Computed values

Task: estimate the r²SCAN result for Ag₆(PF₆)F₆ [R3̄].
Answer: silver electric field gradient (V_zz) -6.57 ×10²¹ V/m², EFG asymmetry parameter η at the Ag site 0.57 and phosphorus electric field gradient (V_zz) 0.02 ×10²¹ V/m²

Q: What does r²SCAN give for Ca3HfZr2As6 [C2/m]?
A: The hafnium electric field gradient (V_zz) is -5.06 ×10²¹ V/m², the EFG asymmetry parameter η at the Hf site is 0.00, the Hf quadrupolar coupling constant C_Q (absolute value) is 413 MHz, the highest nuclear quadrupole resonance frequency of hafnium is 88.4 MHz, the zirconium electric field gradient (V_zz) is -1.98 ×10²¹ V/m² and the EFG asymmetry parameter η at the Zr site is 0.00.

Task: estimate the r²SCAN result for Sc₄Pd₂InGa [R3̄m].
Answer: palladium electric field gradient (V_zz) 0.28 ×10²¹ V/m², EFG asymmetry parameter η at the Pd site 0.00, Pd quadrupolar coupling constant C_Q (absolute value) 4.48 MHz, highest nuclear quadrupole resonance frequency of palladium 1.34 MHz, indium electric field gradient (V_zz) -2.69 ×10²¹ V/m² and EFG asymmetry parameter η at the In site 0.00

Q: What does r²SCAN+rVV10 give for C₂₄H₂₀Cl₂N₄ [P1̄]?
A: The chlorine electric field gradient (V_zz) is 33.7 ×10²¹ V/m², the EFG asymmetry parameter η at the Cl site is 0.20, the Cl quadrupolar coupling constant C_Q (absolute value) is 66.6 MHz and the highest nuclear quadrupole resonance frequency of chlorine is 33.5 MHz.

Task: estimate the r²SCAN result for Sc₂FeAuC [P4/mmm].
Answer: scandium electric field gradient (V_zz) -7.71 ×10²¹ V/m², EFG asymmetry parameter η at the Sc site 0.17, Sc quadrupolar coupling constant C_Q (absolute value) 41.0 MHz, highest nuclear quadrupole resonance frequency of scandium 8.76 MHz, iron electric field gradient (V_zz) -10.6 ×10²¹ V/m² and EFG asymmetry parameter η at the Fe site 0.00

Task: estimate the r²SCAN result for Sc₈PdCu₂ [C2/m].
Answer: palladium electric field gradient (V_zz) 2.37 ×10²¹ V/m², EFG asymmetry parameter η at the Pd site 0.85, Pd quadrupolar coupling constant C_Q (absolute value) 37.8 MHz, highest nuclear quadrupole resonance frequency of palladium 10.2 MHz, copper electric field gradient (V_zz) -4.08 ×10²¹ V/m² and EFG asymmetry parameter η at the Cu site 0.49

Q: What does r²SCAN+rVV10 give for Cs3RbTh2Te6 [C2/m]?
A: The rubidium electric field gradient (V_zz) is 4.14 ×10²¹ V/m², the EFG asymmetry parameter η at the Rb site is 0.74, the Rb quadrupolar coupling constant C_Q (absolute value) is 13.4 MHz, the highest nuclear quadrupole resonance frequency of rubidium is 7.25 MHz, the thorium electric field gradient (V_zz) is -12.2 ×10²¹ V/m² and the EFG asymmetry parameter η at the Th site is 0.80.

Q: What does r²SCAN+U give for Cs3MnF5 [I4/mcm]?
A: The manganese electric field gradient (V_zz) is -1.62 ×10²¹ V/m², the EFG asymmetry parameter η at the Mn site is 0.00, the Mn quadrupolar coupling constant C_Q (absolute value) is 12.9 MHz and the highest nuclear quadrupole resonance frequency of manganese is 3.87 MHz.

Task: estimate the r²SCAN result for HfIrAl [Pnma].
Answer: hafnium electric field gradient (V_zz) 11.9 ×10²¹ V/m², EFG asymmetry parameter η at the Hf site 0.02, Hf quadrupolar coupling constant C_Q (absolute value) 969 MHz, highest nuclear quadrupole resonance frequency of hafnium 208 MHz, aluminum electric field gradient (V_zz) -1.51 ×10²¹ V/m² and EFG asymmetry parameter η at the Al site 0.52

Task: estimate the r²SCAN result for Gd₃YO₆ [Cmc2₁].
Answer: yttrium electric field gradient (V_zz) 17.0 ×10²¹ V/m² and EFG asymmetry parameter η at the Y site 0.92

Q: What does r²SCAN give for HoPdAs [Pnma]?
A: The arsenic electric field gradient (V_zz) is 11.5 ×10²¹ V/m², the EFG asymmetry parameter η at the As site is 0.31, the As quadrupolar coupling constant C_Q (absolute value) is 86.1 MHz and the highest nuclear quadrupole resonance frequency of arsenic is 43.8 MHz.

Task: estimate the r²SCAN result for GdYZn₂As₂O₂ [P4mm].
Answer: zinc electric field gradient (V_zz) -0.84 ×10²¹ V/m², EFG asymmetry parameter η at the Zn site 0.31, Zn quadrupolar coupling constant C_Q (absolute value) 2.49 MHz, highest nuclear quadrupole resonance frequency of zinc 0.733 MHz, oxygen electric field gradient (V_zz) 0.50 ×10²¹ V/m² and EFG asymmetry parameter η at the O site 0.46